Simulation summary

At the r2SCAN+rVV10 level, a single Fe adatom on 4H-SiC(0001), with one H on each top Si atom shows an adatom–H bond length (shortest) at the lowest-barrier diffusion transition state of 1.61 Å, an elevation above the unadsorbed surface's outermost atom at the activated state of the easiest hop of 0.29 Å, a Bader partial charge at the lowest-barrier hop's transition state of 0.23 e and an unsigned Hirshfeld spin moment of the adatom in the transition state for the easiest hop of 2.16 μB.